Pb adatom on a free-standing 1H-WS2 monolayer with a nearest-neighbour S divacancy in the top layer, at the transition state for passing through by r2SCAN+rVV10 → atom height above the monolayer mid-plane -1.47 Å, QB(Pb) 0.72 e, Hirshfeld-partitioned spin magnetization on Pb 0.00 μ_B, total magnetisation 0.0 μ_B, closest Pb–S distance 2.37 Å, closest Pb–W distance 2.61 Å
one Se atom on free-standing monolayer 1H-MoS2 with O in place of one S of the upper face, where it lands from above by r2SCAN+rVV10 → elevation above the sheet's mid-plane 3.59 Å, Bader effective charge of Se -0.04 e, Se magnetic moment integrated in the PAW sphere 0.00 μ_B, shortest guest–sheet Se–S distance 2.08 Å, largest sheet-atom displacement 0.04 Å, total magnetization 0.00 μ_B